Na2CaBe2F8 (space group R-3m) by PET-MAD-S 1.6 (machine-learned potential) -> modulus of rigidity (Hill average) 21.92 GPa, Young's modulus E in the Hill approximation 58.79 GPa, elastic modulus C11 94.03 GPa, elastic modulus C12 43.56 GPa, elastic modulus C13 36.89 GPa, elastic modulus C33 135.6 GPa
FrKNaSb (space group P-3m1) by hybrid DFT (HSE06) -> mean atomic volume 44 Å3/atom
CrAs2 (space group Pnnm) by DFT (PBEsol) (remark: not the ground state; doubtful) -> energy relative to the C2/m phase 78.00 meV atom⁻¹
C8H18N4O6 (space group P21/c), at a pressure of 0.5 GPa by HSE06+D3(BJ) -> computed band gap 5.2 eV